First-principles data

* molecular H$_2$ interstitial defect in a-InGaZnO$_4$, averaged over sites neighbouring voids: r²SCAN + transition-state theory (remark: a learned potential made the glass; not checked against measurements) log10 hop frequency per second over the lowest barrier taking H$_2$ to one H bonded to a metal plus a hydroxyl, charge 0, 100 °C 6.1, log10 hop frequency per second over the lowest barrier taking H$_2$ to one H bonded to a metal plus a hydroxyl, charge 0, 250 °C 7.8, log10 hop frequency per second over the lowest barrier taking H$_2$ to one H bonded to a metal plus a hydroxyl, charge 0, 400 °C 8.7